Simulation summary

## OH-terminated m-HfO2(-111) (terminal OH: 2.3 nm⁻², bridging OH: 2.3 nm⁻²), surface Hf atom (bonded to 6 O, and to F of the adsorbate; 1.8 Å below the adsorbate-free surface's top heavy atom) beside intact adsorbed CH3F, coverage 0.76 per nm²
r2SCAN ΔSCF on r2SCAN+rVV10 geometries results
remark: its lab check passed, but had no case like this; its calibration, in a metal, may not carry over; less sure for a transition metal in a compound
Hf 4f7/2 core ionization energy (relative to the vacuum level of the surface with no adsorbate, calibrated using one experimental peak): 21.59 eV